DFT (r2SCAN) gives an extra Li atom in organosilicate glass (SiCOH) with one methyl group to three Si (in charge state +1, EF = (E_VBM + E_CBM)/2, averaged over the most favourable site per cell) (remark: not checked against measurements; the glass is a bond-switching model) a heat of solution relative to bulk Li of -1.47 eV and a solution energy relative to a free lithium atom of -3.04 eV.
optB86b-vdW on r²SCAN geometries gives the point defect Cuᵢ in Ti₂N (P4₂/mnm) (remark: not checked against measurements) a heat of solution of Cu from bulk copper of 3.15 eV.
r²SCAN+rVV10 gives one NH3 molecule in hydrogenated amorphous silicon carbide (a-SiC:H, 42 at.% H, Si₄₀C₄₄H₆₀ cell) (site of lowest insertion energy in one supercell, nearest atom of the unperturbed glass 1.76 Å from its center, tightest contact H–H 1.82 Å) (remark: not checked against measurements; the glass is a bond-switching model) an energy of solution from the gas phase (negative if energetically favourable) of -0.41 eV and a zero-point energy correction to the solution energy of 0.16 eV.
RPBE on r²SCAN geometries predicts that the point defect W_Ta in Ta₂N (P3̄1m) (chemical-potential range limited by precipitation of the pure elements or by vacancies forming spontaneously, without other compounds as competing phases) (remark: not checked against measurements) has a dissolution energy of W from bulk W (Ta-rich) of 1.29 eV and a dissolution energy of W from bulk W (N-rich) of 0.11 eV.